Crystal & Space group & Case & Theory & γ$_{surf}$ [J/m2] \\
\hline
Cu$_{4}$Mo$_{5}$O$_{17}$ & P$\bar{1}$, no. 2 & (001) slab, top layer Cu, then O, half a plane of O and O & r2SCAN & 0.4 \\
PtAg3 & Pm-3m & (111) surface, ending in PtAg3 over PtAg3 & r2SCAN & 1.1 \\
dibarium trisilicate (Ba$_{2}$Si$_{3}$O$_{8}$) & P2$_{1}$, no. 4 & (102) slab, top layer 2 Ba, then 2 O and 2 O & r2SCAN & 0.8 \\
Zr$_{3}$TiN$_{4}$ & R$\bar{3}$m, no. 166 & (01$\bar{1}$2) slab, top layer half a plane of N, then half a plane of Zr, half a plane of N and ZrTi & r2SCAN & 2.2 \\
BaPt2Si2 & C2/c & (001) surface, ending in Si over Pt & r2SCAN & 1.2 \\
MnFeAl$_{2}$ & I4/mmm, no. 139 & (101) slab, top layer half a plane of Mn, then Al & r2SCAN & 2.0 \\
WMo$_{2}$ & Fmmm, no. 69 & (111) slab, top layer half a plane of W, then Mo & r2SCAN & 3.4 \\
HfNb$_{8}$ & C2/m, no. 12 & (203) slab, top layer HfNb$_{8}$, then HfNb$_{8}$ & r2SCAN & 2.2 \\